rocksalt potassium bromide (space group Fm$\bar{3}$m) by HSE06 -> calculated smallest direct gap 5.480 eV; vs experiment: band gap 7.6 eV
rhombohedral YSc$_{3}$InN$_{5}$ (space group R3m), ε$_{biax}$ = +1.2% in the (0001) plane by PBEsol -> calculated smallest direct gap 1.298 eV
tetragonal AgCuGa$_{2}$Se$_{4}$ (space group I$\bar{4}$) by HSE06 -> calculated smallest direct gap 1.251 eV
trigonal scandium iodide (ScI$_{3}$) (space group P$\bar{3}$1m) by HSE06 -> calculated smallest direct gap 2.973 eV
orthorhombic MgZnSi$_{4}$O$_{10}$ (space group Amm2), at the lattice parameters of MgZnGe$_{4}$O$_{10}$ by HSE03 -> calculated smallest direct gap 4.370 eV
cubic CsKPdF$_{6}$ (space group F$\bar{4}$3m), at the lattice parameters of CsKNiF$_{6}$ by HSEsol -> calculated smallest direct gap 4.449 eV
orthorhombic Al$_{4}$P$_{2}$AsSb (space group Pmm2), uniaxially strained by +0.5% along [100] by PBEsol -> calculated smallest direct gap 0.677 eV
Zn3InAlO6 (space group R3m), -2% biaxial strain in the (0001) plane by PBEsol -> calculated smallest direct gap 1.248 eV
gallium telluride (GaTe), isolated sheet, uniaxially strained in-plane by +1.5%, normal to a shortest lattice vector by HSE06@PBE -> calculated smallest direct gap 2.180 eV
trigonal ordered Sn$_{0.75}$Si$_{0.25}$Se$_{2}$ (space group P$\bar{3}$m1) by vdW-DF-C09 -> calculated smallest direct gap 0.629 eV
BaSrZrTiO6 (space group F-43m), -2% biaxial strain in the (001) plane by B3LYP -> calculated smallest direct gap 4.252 eV
Zn2GeSe3 (space group P3m1) by HSE06 -> calculated smallest direct gap 1.853 eV